First-principles data

rhombohedral Lu6TeS12 (R-3) | PET-OMat-S (machine-learned potential) | volume 22.8 Å^3/atom
tetragonal ZrWFe2 (P4/mmm) | r2SCAN+SOC | calculated bandgap 0.00 eV
tetragonal Ti2WCu (P4/mmm) | HSE06 | volume 15.3 Å^3/atom
tetragonal HfTiMnNi (P4mm) | PBEsol | calculated bandgap 0.00 eV
tetragonal Sc8Si5C (I-4) | r2SCAN | lowest zone-center optical phonon frequency (negative if imaginary) 64.99 1/cm
hexagonal TaIrNi (P6_3/mmc) | r2SCAN | phonon contribution to the basal-plane electrical resistivity at 300 K 32.47 μΩ·cm | e-ph resistivity at 300 K (I ∥ c) 16.08 μΩ·cm | EPC constant λ 0.206 | electron mean free path λ (300 K) 13.16 nm
trigonal SnPtS2Te2 (P3m1), biaxially strained by +2% in the (0001) plane, cell otherwise fixed | HSE06+D3(BJ) | calculated bandgap 0.00 eV
tetragonal NaLi2SeCl (I4mm) | RS-DDH | calculated bandgap 4.60 eV
triclinic CuAgZnSiSTe3 (P1), +0.8% equibiaxial strain in (001) | r2SCAN | volume 25.9 Å^3/atom
monoclinic Cd3PFI2 (Pm) | HSE06 | volume 33.2 Å^3/atom
rhombohedral Al4BAs3Sb2 (R3m) | PET-OMat-S (machine-learned potential) | volume 24.3 Å^3/atom
monoclinic Rb2NaRhI4Br2 (C2/m), external pressure of 4 GPa | PBEsol (remark: doubtful) | static εr 10.2
MgInAl (Imma) | HISS (remark: doubtful) | density of states N(E) averaged over approximately EF ± 0.2 eV 0.357 states/eV per atom
cubic Ti6Sn2O (Fm-3m) | SG4 | volume 15.7 Å^3/atom
rhombohedral Y2InO (R-3m) | PBEsol | θD from the mean sound velocity 358.8 K
TiV5W2 (I4/mmm) | HISS | volume 14.1 Å^3/atom
cubic ordered MgS0.25Se0.75 (Pm-3m), external pressure of 3 GPa | LDA | volume 18.2 Å^3/atom
monoclinic Mg2BeO3 (Cc) | PBEsol | Voigt–Reuss–Hill shear modulus 59.35 GPa | isotropic Young's modulus in the Voigt–Reuss–Hill (VRH) scheme 156.3 GPa | Poisson's ratio (Hill) 0.317 | aggregate compressional wave velocity VP 8.703 km/s | S-wave velocity of the polycrystalline material 4.505 km/s
CsRbBi2F8 (C2) | PBE0 | calculated lowest direct bandgap 6.844 eV
trigonal Te4As3PI4 (P3m1), +2.4% axial strain in the [1-100] direction | rVV10 | volume 32.7 Å^3/atom
tetragonal CdZnSi2P4 (I-4) | PBEsol | C13 67.65 GPa | C33 125.2 GPa | C44 61.71 GPa | Poisson's ratio (Hill) 0.272 | aggregate compressional wave velocity VP 6.317 km/s | S-wave velocity of the polycrystalline material 3.537 km/s
chalcopyrite LiInSe2 | r2SCAN | volume 26.3 Å^3/atom
orthorhombic BaCu3O4 (Cmmm) | MACE-MPA-0 (machine-learned potential) | formation enthalpy -1.23 eV atom⁻¹
monoclinic Mg3Zn3S2Te2Se2 (Cm) | r2SCAN | formation enthalpy -1.03 eV atom⁻¹
orthorhombic HgZn3SeTeS2 (Pmm2) | r2SCAN (remark: doubtful) | direction-averaged hole mass mh (harmonic mean) 0.569 mₑ
trigonal SnCd2SSe2 (P3m1) | rSCAN (remark: doubtful: it includes the strain energy of another functional's geometry) | formation enthalpy -0.58 eV atom⁻¹
tetragonal BaMgAsBr (P4/nmm), -1% equibiaxial strain in (110) | r2SCAN (remark: without LO-TO splitting) | highest Γ-point phonon frequency 273 1/cm
LiZrSe2 (P-3m1) | HSEsol (remark: without LO-TO splitting) | highest Γ-point phonon frequency 338 1/cm
tetragonal GaB2N2P (I-4m2) | PBEsol (remark: doubtful) | static εr 11.7
monoclinic K2Ag2ThS4 (C2/m) | r2SCAN | calculated density 4.778 g/cm^3 | average nearest-neighbor distance 2.751 Å | length of lattice vector a 15.10 Å | b-axis length 4.173 Å | cell length c 7.724 Å | interaxial angle β in the conventional cell 110.9 °
rhombohedral Na2MgHgF6 (R3) | GW (G₀W₀@PBE) | calculated bandgap 6.04 eV
trigonal Cd2Zn4S3Se3 (P3m1), +1% equibiaxial strain in (10-10) | mBJ | calculated lowest direct bandgap 2.003 eV